DFT results

* SiO2(101) (α-cristobalite, OSiMe3: 2.4 nm⁻², OH: 2.4 nm⁻²), C atom (in a molecule with no bond to the surface; bonded to H and 2 N; C-N 1.32 to 1.35 Å) of intact adsorbed 1,2,4-triazole, adsorption density 0.61 nm⁻²: HSE06 ΔSCF on r²SCAN+rVV10 geometries (remark: its lab check passed, but had no case like this; one of several forms of this termination) C 1s binding energy (referenced to the vacuum level of the adsorbate-free surface, calibrated to one measured line) 291.31 eV
* ZrO2(-111) (monoclinic, clean surface), C atom (bonded to 3 H and C; one of 4 alike) of intact adsorbed Si(OEt)4, adsorption density 0.75 nm⁻²: PBEsol ΔSCF on r²SCAN+rVV10 geometries (remark: its lab check passed, but had no case like this) C 1s binding energy (referenced to the vacuum level of the adsorbate-free surface, calibrated to one measured line) 290.21 eV
* adsorbate-free Co(0001), C atom (bonded to H and 2 C, and to 2 Co of the surface; one of 2 alike) of intact adsorbed (benzene)(1,3-cyclohexadiene)ruthenium, adsorption density 1.19 nm⁻²: r²SCAN ΔSCF on r²SCAN+rVV10 geometries (remark: its lab check passed, but had no case like this; partly dissociated, with a bond stretched by over 18%) binding energy of the C 1s photoemission line (zero at the Fermi level, calibrated using one measured line) 284.00 eV
* hydroxylated (1-102)-oriented α-Al2O3 slab with 4.1 singly coordinated and 4.1 bridging OH groups per nm², C atom (in C5H7O2; bonded to O and 2 C; one of 2 alike) of reacted acetylacetone (enol) (split into C5H7O2 (on Al) and H (on O)), adsorption density 0.82 nm⁻²: HSE06 ΔSCF on r²SCAN+rVV10 geometries (remark: other products may be lower) C 1s binding energy (referenced to the vacuum level of the adsorbate-free surface, calibrated to one measured line) 292.57 eV
* amorphous HfO2 with 6.7 OH per nm², C atom (bonded to 2 H and O, and to O of the surface) of intact adsorbed HCHO, coverage 0.84 per nm²: PBEsol ΔSCF on r²SCAN+rVV10 geometries (remark: its lab check passed, but had no case like this; one small patch, and a learned potential made the glass; at best metastable, as a reacted form is lower; a bond of the surface opens) C 1s binding energy (referenced to the vacuum level of the adsorbate-free surface, calibrated to one measured line) 292.96 eV
* bare Ru(0001), C atom (bonded to 3 C) of intact adsorbed Pt(MeCp)Me3, coverage 0.99 per nm²: r²SCAN ΔSCF on r²SCAN+rVV10 geometries (remark: its lab check passed, but had no case like this; partly dissociated, with a bond stretched by over 18%; at best metastable, as a reacted form is lower) binding energy of the C 1s photoemission line (zero at the Fermi level, calibrated using one measured line) 284.09 eV
* adsorbate-free W(110), C atom (bonded to 3 H and C) of intact adsorbed Pt(MeCp)Me3, adsorption density 0.88 nm⁻²: RPBE ΔSCF on r²SCAN+rVV10 geometries (remark: its lab check passed, but had no case like this; partly dissociated, with a bond stretched by over 18%; at best metastable, as a reacted form is lower) binding energy of the C 1s photoemission line (zero at the Fermi level, calibrated using one measured line) 284.83 eV